SCAN+rVV10 predicts that Cd2Pb2AsP2Sb (C2) has a formation energy from the elements of 0.1 eV/atom.